First-principles data

1. bare Ge(100), with buckled dimers (p(2×2)), reaction AlCl3 → AlCl2* + Cl* (dissociative adsorption), 1.28 nm² cell: rev-vdW-DF2//r²SCAN+rVV10 (remark: r2SCAN+rVV10 missed its lab check on barriers; the saddle may be that of another motion) activation energy with respect to the adsorbed reactant 0.52 eV, saddle-point energy relative to the separated reactants -1.00 eV, E<sub>a</sub>,rev 0.05 eV, maximum uphill energy along the reaction pathway, from any state to any later one 0.52 eV
2. α-cristobalite SiO<sub>2</sub>(101) with a single-silanol surface concentration of 4.9 × 10¹⁴ cm⁻², reaction Al-O-H* + AlMe3 → Al-O-AlMe2* + CH4 (next cycle's ligand exchange; following O-H* + AlMe3 → O-AlMe2* + CH4 and then O-AlMe2* + H2O → O-AlMe(OH)* + CH4 and then O-AlMe(OH)* + H2O → O-Al(OH)2* + CH4; the grafted Al is bonded to one O and one OH of the surface), lateral cell size 1.63 nm²: RPBE//r²SCAN+rVV10 (remark: r2SCAN+rVV10 missed its lab check on barriers; a barrierless path may exist; the reference surface relaxed to a lower form; the starting fragment isn't quite the equation's) ΔE‡ relative to the adsorbed reactants 0.20 eV, relative energy of the TS (separated reactants = 0) -0.51 eV, reverse barrier from the adsorbed products 0.67 eV
3. β-Si<sub>3</sub>N<sub>4</sub>(0001) with NH<sub>2</sub> and NH coverages of 6.0 and 6.0 nm⁻², etch step (*N)2(*NH)Ti(NH2) + HF(g) + H2O(g) → (*N)2(*NH)TiF + H2O(g) + NH3(g) (HF replacing NH2, with H2O as the proton's relay; Ti in place of the reacting Si atom), 1.50 nm² slab model: RPBE//r²SCAN+rVV10 (remark: r2SCAN+rVV10 missed its lab check on barriers; a higher saddle may lie on the way; a proton is already shared or passed in the adsorbed state) reaction barrier measured from the adsorbed initial state 0.27 eV